Compound, Case, Functional, Remark, Distance from Ag to its nearest neighbor [Å]
additional silver atom in the amorphous In2O3 matrix, "charge state +2, ground-state site in each structural model, averaged over models", r2SCAN, this method missed its lab check; a learned potential made the glass, 2.14